Computed values

crystal & space group & functional & remark & energy of mixing from Ga4AlN5 and Ga4AlAs5 in the I-4 structure [meV/atom] \\
\hline
Al1 As3 Ga4 N2 & No. 5 & rev-vdW-DF2 & doubtful: it includes the strain energy of another functional's geometry & 158.5 \\